Mg at the Σ3 (111)[1-10] symmetric tilt grain boundary in fcc Cu (one solute atom per 0.66 nm²) was studied in r2SCAN (remark: not checked against measurements), where its free-surface segregation energy from a substitutional site in bulk Cu (negative if bound) (solute at its most stable site on either fracture surface) equals -0.60 eV. Sn segregant at the N-terminated Cu(111)/WC-type TaN(0001) coincidence interface (one impurity atom per 0.66 nm², near-coincidence match of 4:3 surface cells, in-plane rotation 30°, misfit accommodated by straining TaN -0.6% and -0.6%) was studied in r2SCAN (remark: not checked against measurements; an idealized interface, with no sites tried inside the TaN; may not be fully relaxed; the fracture surfaces are metastable), where its free-surface segregation energy from a substitutional site in bulk Cu (negative if bound) (solute on the Cu fracture surface) equals -1.50 eV.